- V₃Mn₂ [#129]: r²SCAN net moment 0.0 μB per atom
- Cs₂LaIO₆ [#225]: r²SCAN+rVV10 net moment 0.0 μB per atom
- cesium tetrabromopalladate(II) (Cs₂PdBr₄) [#123]: optB86b-vdW net moment 0.0 μB per atom
- TlV₂Se₂F [#123]: r²SCAN net moment 0.0 μB per atom
- BeCN2 [Cm]: r²SCAN+rVV10 net moment 0.0 μB per atom
- FeRh₂O₆ [#136]: r²SCAN net moment 0.0 μB per atom
- rock-salt MnN [Fm-3m]: r²SCAN net moment 0.0 μB per atom
- Ta₄VC₅ [#139]: r²SCAN net moment 0.0 μB per atom